DFT results

YSc2Fe (space group P4/mmm) / r²SCAN / formation energy: 0.09 eV/atom
K3Ce3GeSe8 (space group R-3m) / r2SCAN+rVV10 / net magnetic moment: 0.07 μB/atom